| compound | system | method | remark | result |
|---|---|---|---|---|
| a-In–Ga–Zn–O with cation ratio In:Ga:Zn = 4:1:1 | In atom (bonded to 6 O; 3.97 Å from the defect) at an O vacancy holding one H (charge -1; as H on metal; the missing O was bonded to 1 In and 2 Ga; nearest metals Zn at 1.7 Å, In at 1.8 Å, In at 2.3 Å, In at 2.4 Å and Ga at 3.5 Å) | LAK on r2SCAN geometries | such values missed their lab check, which had only other elements; a learned potential made the glass; metals trap two of the electrons, and in HSE06 such forms are almost never as stable as charge +1 | ¹¹⁵In nuclear quadrupole coupling constant (C_Q) -177 MHz |
| amorphous InGaZnO4 quenched at 270 K/ps | In atom (bonded to 6 O at 2.09 to 2.19 Å), pristine, quenched model 7 | DFT (r2SCAN) | such values missed their lab check, which had only other elements; a learned potential made the glass; the sign means little, as η is near 1 | ¹¹⁵In nuclear quadrupole coupling constant (C_Q) 141 MHz; electric-field-gradient (EFG) asymmetry η 0.91 |
| a-In–Ga–Zn–O with cation ratio In:Ga:Zn = 2:1:1 | In atom (bonded to 6 O at 2.10 to 2.44 Å), pristine, quenched model 4 | r2SCAN with semicore states | such values missed their lab check, which had only other elements; a learned potential made the glass | ¹¹⁵In nuclear quadrupole coupling constant (C_Q) -188 MHz |
| a-In–Ga–Zn–O with cation ratio In:Ga:Zn = 5:1:6 | In atom (with a share of the trapped electrons; neighbours O at 2.22, 2.27, 2.31 and 2.62 Å; nearest metal Zn at 2.91 Å; 2.6 Å from the defect) at an O vacancy holding one H (charge -1; as H on metal; the missing O was bonded to 4 In; nearest metals In at 1.7 Å, In at 2.2 Å, In at 2.3 Å, In at 2.6 Å and In at 3.7 Å) | DFT (r2SCAN) | such values missed their lab check, which had only other elements; a learned potential made the glass; it may ionize in a larger cell; metals trap two of the electrons, and in HSE06 such forms are almost never as stable as charge +1; the sign means little, as η is near 1 | ¹¹⁵In nuclear quadrupole coupling constant (C_Q) 154 MHz; electric-field-gradient (EFG) asymmetry η 0.90 |
| non-crystalline In-Zn oxide of metal composition In:Zn = 2:1 | In atom (bonded to 5 O; 3.58 Å from the defect) at an O vacancy holding one H (charge -1; as H on metal; the missing O was bonded to 3 In; nearest metals In at 1.5 Å, In at 2.1 Å, In at 2.4 Å, Zn at 2.4 Å and In at 3.6 Å) | DFT (r2SCAN) | such values missed their lab check, which had only other elements; a learned potential made the glass; it may ionize in a larger cell; metals trap two of the electrons, and in HSE06 such forms are almost never as stable as charge +1; includes a lasting rearrangement of the glass | ¹¹⁵In nuclear quadrupole coupling constant (C_Q) 318 MHz; electric-field-gradient (EFG) asymmetry η 0.77 |
| a-In–Ga–Zn–O with cation ratio In:Ga:Zn = 2:2:1 | In atom (with a share of the trapped electrons; neighbours O at 2.17, 2.18, 2.20, 2.29 and 2.34 Å; nearest metal In at 2.83 Å; 4.95 Å from the defect) at interstitial H (charge -1; as a hydroxyl; nearest metals Ga at 2.4 Å, Zn at 2.4 Å, Ga at 2.6 Å, In at 2.8 Å and Zn at 2.9 Å) | LAK on r2SCAN geometries | such values missed their lab check, which had only other elements; a learned potential made the glass; it may ionize in a larger cell; metals trap two of the electrons, and in HSE06 such forms are almost never as stable as charge +1 | ¹¹⁵In nuclear quadrupole coupling constant (C_Q) 186 MHz; electric-field-gradient (EFG) asymmetry η 0.22 |
| non-crystalline In-Zn oxide of metal composition In:Zn = 1:1 | In atom (bonded to 5 O at 2.09 to 2.22 Å), pristine, quenched model 1 | LAK on r2SCAN geometries | such values missed their lab check, which had only other elements; a learned potential made the glass; the sign means little, as η is near 1 | ¹¹⁵In nuclear quadrupole coupling constant (C_Q) -177 MHz |
| non-crystalline In-Zn oxide of metal composition In:Zn = 1:2 | In atom (bonded to 6 O; 2.98 Å from the defect) at interstitial H (charge -1; as a hydroxyl; nearest metals Zn at 2.4 Å, In at 2.4 Å, In at 2.8 Å, Zn at 3.0 Å and In at 3.0 Å) | DFT (r2SCAN) | such values missed their lab check, which had only other elements; a learned potential made the glass; it may ionize in a larger cell; metals trap two of the electrons, and in HSE06 such forms are almost never as stable as charge +1 | ¹¹⁵In nuclear quadrupole coupling constant (C_Q) 272 MHz; electric-field-gradient (EFG) asymmetry η 0.57 |
| a-In–Ga–Zn–O with cation ratio In:Ga:Zn = 1:2:1 | In atom (bonded to 5 O at 2.05 to 2.28 Å), pristine, quenched model 4 | LAK on r2SCAN geometries | such values missed their lab check, which had only other elements; a learned potential made the glass | ¹¹⁵In nuclear quadrupole coupling constant (C_Q) -232 MHz |
| a-In–Ga–Zn–O with cation ratio In:Ga:Zn = 10:1:1 | In atom (bonded to 4 O and 1 H; to 4 O without the defect; 1.97 Å from the defect) at an O vacancy holding two H (charge +2; as one H on metal and a hydroxyl; the missing O was bonded to 3 In and 1 Zn; nearest metals In at 1.9 Å, In at 2.3 Å, Zn at 2.6 Å, In at 2.8 Å and In at 3.4 Å) | DFT (r2SCAN) | such values missed their lab check, which had only other elements; a learned potential made the glass | ¹¹⁵In nuclear quadrupole coupling constant (C_Q) -296 MHz; electric-field-gradient (EFG) asymmetry η 0.15 |
| a-In–Ga–Zn–O with cation ratio In:Ga:Zn = 3:1:2 | In atom (bonded to 5 O and 1 H; to 5 O without the defect; 1.90 Å from the defect) at interstitial H (charge -1; as H on metal; nearest metals Zn at 1.8 Å, In at 1.9 Å, In at 2.8 Å, Zn at 3.1 Å and Ga at 3.3 Å) | DFT (r2SCAN) | such values missed their lab check, which had only other elements; a learned potential made the glass; usually not the lowest form at this charge | ¹¹⁵In nuclear quadrupole coupling constant (C_Q) 250 MHz; electric-field-gradient (EFG) asymmetry η 0.75 |
| a-In–Ga–Zn–O with cation ratio In:Ga:Zn = 2:1:2 | In atom (bonded to 4 O; to 5 O without the defect; 2.40 Å from the defect) at an O vacancy holding one H (charge +1; as H on metal; the missing O was bonded to 1 In, 1 Ga and 1 Zn; nearest metals Ga at 1.6 Å, Zn at 2.0 Å, In at 2.4 Å, Zn at 3.5 Å and Zn at 3.7 Å) | HSE06 on r2SCAN geometries | such values missed their lab check, which had only other elements; a learned potential made the glass | ¹¹⁵In nuclear quadrupole coupling constant (C_Q) 283 MHz |
| non-crystalline In2O3 | In atom (neighbours O at 2.09, 2.12, 2.20 and 2.20 Å; H at 1.73 Å; nearest metal In at 3.07 Å; 1.73 Å from the defect) at interstitial H (charge -1; as H on metal; nearest metals In at 1.7 Å, In at 2.0 Å, In at 3.0 Å, In at 3.1 Å and In at 3.1 Å) | LAK on r2SCAN geometries | such values missed their lab check, which had only other elements; a learned potential made the glass; usually not the lowest form at this charge; includes a lasting rearrangement of the glass | ¹¹⁵In nuclear quadrupole coupling constant (C_Q) -192 MHz; electric-field-gradient (EFG) asymmetry η 0.06 |
| non-crystalline In-Ga oxide of metal composition In:Ga = 3:1 | In atom (bonded to 6 O at 2.13 to 2.22 Å), pristine, quenched model 4 | DFT (r2SCAN) | such values missed their lab check, which had only other elements; a learned potential made the glass | ¹¹⁵In nuclear quadrupole coupling constant (C_Q) 72 MHz; electric-field-gradient (EFG) asymmetry η 0.67 |
| amorphous In-Ga-Zn oxide (In:Ga:Zn = 3:2:1) | In atom (bonded to 6 O at 2.08 to 2.46 Å), defect-free, quenched sample 1 | HSE06 on r2SCAN geometries | such values missed their lab check, which had only other elements; a learned potential made the glass | ¹¹⁵In nuclear quadrupole coupling constant (C_Q) 272 MHz |
| non-crystalline In-Zn oxide of metal composition In:Zn = 1:3 | In atom (bonded to 6 O at 2.11 to 2.40 Å), pristine, quenched model 2 | LAK on r2SCAN geometries | such values missed their lab check, which had only other elements; a learned potential made the glass | ¹¹⁵In nuclear quadrupole coupling constant (C_Q) -198 MHz |
| a-In–Ga–Zn–O with cation ratio In:Ga:Zn = 5:1:3 | In atom (bonded to 6 O; 3.79 Å from the defect) at an O vacancy (charge +2; the missing O was bonded to 3 In and 1 Zn; nearest metals In at 2.3 Å, In at 2.7 Å, Zn at 2.7 Å, In at 2.8 Å and In at 3.4 Å) | DFT (r2SCAN) | such values missed their lab check, which had only other elements; a learned potential made the glass; includes a lasting rearrangement of the glass; the sign means little, as η is near 1 | ¹¹⁵In nuclear quadrupole coupling constant (C_Q) 76 MHz; electric-field-gradient (EFG) asymmetry η 0.93 |
| a-In–Ga–Zn–O with cation ratio In:Ga:Zn = 1:1:2 | In atom (bonded to 6 O; 3.75 Å from the defect) at an O vacancy (charge 0; the missing O was bonded to 1 In and 3 Zn; nearest metals In at 1.6 Å, Zn at 1.8 Å, Zn at 2.3 Å, Zn at 2.4 Å and Ga at 3.6 Å) | LAK on r2SCAN geometries | such values missed their lab check, which had only other elements; a learned potential made the glass; the sign means little, as η is near 1 | ¹¹⁵In nuclear quadrupole coupling constant (C_Q) -298 MHz |
| non-crystalline In-Ga oxide of metal composition In:Ga = 1:2 | In atom (bonded to 5 O; to 6 O without the defect; 2.30 Å from the defect) at an O vacancy (charge 0; the missing O was bonded to 2 In and 2 Ga; nearest metals Ga at 1.5 Å, In at 1.9 Å, In at 2.3 Å, Ga at 2.5 Å and Ga at 3.4 Å) | LAK on r2SCAN geometries | such values missed their lab check, which had only other elements; a learned potential made the glass | ¹¹⁵In nuclear quadrupole coupling constant (C_Q) 280 MHz |
| non-crystalline In-Zn oxide of metal composition In:Zn = 5:1 | In atom (bonded to 5 O; 3.08 Å from the defect) at an O vacancy (charge 0; the missing O was bonded to 3 In; nearest metals In at 1.9 Å, In at 2.5 Å, In at 2.5 Å, In at 3.1 Å and In at 3.3 Å) | DFT (r2SCAN) | such values missed their lab check, which had only other elements; a learned potential made the glass; it may ionize in a larger cell | ¹¹⁵In nuclear quadrupole coupling constant (C_Q) 210 MHz; electric-field-gradient (EFG) asymmetry η 0.39 |
| a-In–Ga–Zn–O with cation ratio In:Ga:Zn = 4:2:3 | In atom (bonded to 4 O at 2.03 to 2.11 Å), pristine, quenched model 1 | DFT (r2SCAN) | such values missed their lab check, which had only other elements; a learned potential made the glass | ¹¹⁵In nuclear quadrupole coupling constant (C_Q) 367 MHz; electric-field-gradient (EFG) asymmetry η 0.78 |
| non-crystalline In-Ga oxide of metal composition In:Ga = 1:1 | In atom (bonded to 6 O; 2.85 Å from the defect) at interstitial H (charge -1; as a hydroxyl; nearest metals Ga at 2.3 Å, In at 2.5 Å, In at 2.7 Å, In at 2.7 Å and In at 2.9 Å) | DFT (r2SCAN) | such values missed their lab check, which had only other elements; a learned potential made the glass; metals trap two of the electrons, and in HSE06 such forms are almost never as stable as charge +1; the sign means little, as η is near 1 | ¹¹⁵In nuclear quadrupole coupling constant (C_Q) -171 MHz; electric-field-gradient (EFG) asymmetry η 0.95 |
| amorphous In-Ga oxide (In:Ga = 1:5) | In atom (bonded to 5 O and 1 H; to 6 O without the defect; 1.95 Å from the defect) at interstitial H (charge -1; as H on metal; nearest metals Ga at 1.7 Å, In at 2.0 Å, Ga at 3.1 Å, Ga at 3.2 Å and Ga at 3.2 Å) | DFT (r2SCAN) | such values missed their lab check, which had only other elements; a learned potential made the glass; usually not the lowest form at this charge; includes a lasting rearrangement of the glass | ¹¹⁵In nuclear quadrupole coupling constant (C_Q) -270 MHz; electric-field-gradient (EFG) asymmetry η 0.79 |
| amorphous In-Ga-Zn oxide (In:Ga:Zn = 3:1:1) | In atom (with a share of the trapped electrons; neighbours O at 2.19, 2.20, 2.23 and 2.24 Å; nearest metal In at 2.99 Å; 1.92 Å from the defect) at an O vacancy holding one H (charge -1; as H on metal; the missing O was bonded to 3 In; nearest metals In at 1.8 Å, In at 1.9 Å, In at 2.1 Å, Ga at 3.5 Å and In at 3.7 Å) | LAK on r2SCAN geometries | such values missed their lab check, which had only other elements; a learned potential made the glass; it may ionize in a larger cell; metals trap two of the electrons, and in HSE06 such forms are almost never as stable as charge +1 | ¹¹⁵In nuclear quadrupole coupling constant (C_Q) 329 MHz; electric-field-gradient (EFG) asymmetry η 0.77 |
| amorphous In-Ga-Zn oxide (In:Ga:Zn = 2:1:3) | In atom (bonded to 5 O; 3.25 Å from the defect) at interstitial H (charge +1; as a hydroxyl; nearest metals In at 2.3 Å, Zn at 2.5 Å, In at 2.6 Å, Zn at 3.0 Å and In at 3.1 Å) | DFT (r2SCAN) | such values missed their lab check, which had only other elements; a learned potential made the glass | ¹¹⁵In nuclear quadrupole coupling constant (C_Q) -165 MHz; electric-field-gradient (EFG) asymmetry η 0.59 |